compound; case; functional; remark; relaxed depth of the retained Cl below the topmost host atom (negative if above) [angstrom]; number of bonds of the slab remaining broken among retained atoms, after relaxation
clean (110)-oriented tungsten surface; one impact of a neutral 5 eV Cl atom, normal incidence, impact parameter 0.87 Å to a topmost W and 0.84 Å to a second W 2.1 Å below the top, T = 0 K; r2SCAN molecular dynamics; "not checked against measurements; a longer run might end differently; one trajectory, not a mean"; -1.9; 0.00